First-principles data

## tetragonal Tl₂NiSnTe₄ [I4̄2m, No. 121]
LDA results
DOS within ~0.2 eV of E_F: 0.840 states/eV per atom
spin polarization near the Fermi level: -3.32 %
largest atomic spin magnetic moment: 0.073 μ_B

## trigonal ordered Sn₀.₅Si₁.₅Ge₃Pb [P31m, No. 157], (0001) biaxial strain, ε = -2.4%
WC results
remark: doubtful
strain energy: 13.52 meV atom⁻¹

## trigonal RbAgCl₂ [P3̄m1, No. 164]
PET-OMat-S (machine-learned potential) results
lowest optical phonon frequency at Γ (imaginary shown as negative): 38.46 cm^-1

## orthorhombic ordered Sr₀.₅Ca₀.₅Mn₂O₄ [Immm, No. 71]
PBE+U results
largest atomic spin magnetic moment: 3.740 μ_B